Simulation summary

According to DFT (PBE), a (010)-oriented TaNbO$_{5}$ surface (P2$_{1}$/m) (3.9-Å-thick slab) has a surface energy of 0.52 J/m².
At the SevenNet-l3i5 (machine-learned potential) level, a (10$\bar{1}$0)-oriented ScAl$_{3}$O$_{6}$ surface (P$\bar{3}$m1) (10.9-Å-thick slab) shows a surface energy of 1.10 J/m².
At the BLYP level, the (100) surface of theta-Al2O3 (C2/m) (17.4 Å film) (remark: doubtful: it includes the strain energy of another functional's geometry) shows a surface energy of 0.62 J/m². In the lab, Al2O3 (phase not stated) shows a mean surface energy of 0.905 J/m² (face).
At the DFT (PBE) level, a (11$\bar{2}$0)-oriented rhombohedral antimony surface (R$\bar{3}$m) (10.9-Å-thick slab) shows a surface energy of 0.37 J/m².
According to DFT (PBE), a (100)-oriented surface of dicesium trisulfide (Cs$_{2}$S$_{3}$) (Cmc2$_{1}$) (7.6-Å-thick slab) (remark: doubtful: it includes the strain energy of another functional's geometry) has a surface energy of 0.18 J/m².
At the PBE+D3(BJ) level, a (11$\bar{2}$0)-oriented In$_{2}$GaAs$_{3}$ surface (P3m1) (8.4-Å-thick slab) (remark: doubtful: it includes the strain energy of another functional's geometry) shows a surface energy of 0.64 J/m².
At the PET-OMat-S (machine-learned potential) level, a (010)-oriented InGaPAs surface (Pm) (10.2-Å-thick slab) shows a surface energy of 0.53 J/m².
According to AM05, a (010)-oriented Pb$_{2}$SnSe$_{2}$Te surface (Imm2) (12.4-Å-thick slab) (remark: doubtful: it includes the strain energy of another functional's geometry) has a surface energy of 0.15 J/m².
According to DFT (PBE), a (010)-oriented CoPtNi surface (Imm2) (5.4-Å-thick slab) (remark: doubtful) has a surface energy of 2.44 J/m².
At the DFT (PBE) level, the (010) surface of PtPdSi2 (Pmn21) (16.7 Å film) shows a surface energy of 1.60 J/m².
According to DFT (PBEsol), a (110)-oriented MnPd$_{2}$Li surface (Fm$\bar{3}$m) (8.5-Å-thick slab) has a surface energy of 1.45 J/m².
At the PET-OMat-S+D3(BJ) (machine-learned potential) level, a (10$\bar{1}$1)-oriented corundum-type indium oxide surface (R$\bar{3}$c) (4.6-Å-thick slab) shows a surface energy of 1.32 J/m².
At the PBEsol+D3(BJ) level, a (001)-oriented cotunnite-type barium bromide surface (19.7-Å-thick slab) (remark: doubtful: it includes the strain energy of another functional's geometry) shows a surface energy of 0.45 J/m².
At the MACE-MPA-0 (machine-learned potential) level, a (100)-oriented Pt$_{2}$Pd$_{3}$ surface (C2/m) (8.1-Å-thick slab) shows a surface energy of 1.68 J/m².
According to DFT (PBE), the (100) surface of HfO2 (P42/nmc) (14.4 Å film) has a surface energy of 0.90 J/m².
At the DFT (PBE) level, a (110)-oriented RuAl$_{2}$ surface (I4/mmm) (17.8-Å-thick slab) shows a surface energy of 1.71 J/m².
At the MACE-MPA-0 (machine-learned potential) level, a (100)-oriented GeZrO$_{4}$ surface (Cmmm) (6.6-Å-thick slab) shows a surface energy of 0.52 J/m².
According to RPBE, a (10$\bar{1}$0)-oriented Mg$_{3}$Cd$_{3}$S$_{3}$Te$_{2}$Se surface (P31m) (6.5-Å-thick slab) (remark: doubtful: it includes the strain energy of another functional's geometry) has a surface energy of 0.26 J/m².
At the PET-MAD-S 1.6 (machine-learned potential) level, a (001)-oriented surface of sellaite (magnesium fluoride) (6.0-Å-thick slab) shows a surface energy of 1.10 J/m².
At the DFT (PBE) level, a (110)-oriented TaNbRu$_{2}$ surface (P4/mmm) (6.5-Å-thick slab) shows a surface energy of 2.35 J/m².
According to WC, a (0001)-oriented hcp zinc surface (P6$_{3}$/mmc) (9.8-Å-thick slab) (remark: doubtful: it includes the strain energy of another functional's geometry) has a surface energy of 0.50 J/m². In experiments on it, the surface energy is 0.575 J/m² (hcp, single crystal, (0001) face, cleavage).
At the DFT (PBEsol) level, a (11$\bar{2}$0)-oriented ScAuGe surface (P6$_{3}$mc) (8.7-Å-thick slab) (remark: doubtful: it includes the strain energy of another functional's geometry) shows a surface energy of 1.48 J/m².
According to DFT (PBE), a (001)-oriented α-cristobalite germanium dioxide surface (P4$_{1}$2$_{1}$2) (5.5-Å-thick slab) has a surface energy of 1.43 J/m².
According to DFT (PBE), a (100)-oriented alpha-cristobalite silica surface (5.1-Å-thick slab) has a surface energy of 0.62 J/m². In the lab, SiO2 (amorphous) shows a mean surface energy of 0.27 J/m² (surface enthalpy).
According to DFT (PBEsol), a (100)-oriented IrPdGe surface (P4/nmm) (9.6-Å-thick slab) has a surface energy of 1.60 J/m².
At the MACE-MPA-0 (machine-learned potential) level, the (11-20) surface of Mg3ZnS4 (P-6m2) (8.4 Å film) shows a surface energy of 0.52 J/m².
According to DFT (r2SCAN), a (11$\bar{2}$0)-oriented NbAlN$_{2}$ surface (P$\bar{3}$m1) (5.8-Å-thick slab) (remark: doubtful: it includes the strain energy of another functional's geometry) has a surface energy of 2.42 J/m².
At the PET-OMat-S (machine-learned potential) level, the (10-11) surface of Al2S3 (R-3c) (5.0 Å film) shows a surface energy of 0.35 J/m².
At the DFT-LDA level, the (100) surface of PdNi3 (Pmmn) (8.3 Å film) (remark: doubtful: it includes the strain energy of another functional's geometry) shows a surface energy of 2.42 J/m².
At the DFT (PBEsol) level, a (010)-oriented surface of hafnium silicate (HfSiO$_{4}$) (Cmmm) (13.1-Å-thick slab) (remark: doubtful: it includes the strain energy of another functional's geometry) shows a surface energy of 1.43 J/m².
At the MACE-MPA-0 (machine-learned potential) level, a (010)-oriented Nb$_{2}$Cr$_{2}$CN surface (P2$_{1}$/m) (4.6-Å-thick slab) shows a surface energy of 2.72 J/m².
At the PET-OMat-S (machine-learned potential) level, a (010)-oriented Nb$_{2}$GeS surface (Imm2) (5.2-Å-thick slab) shows a surface energy of 1.78 J/m².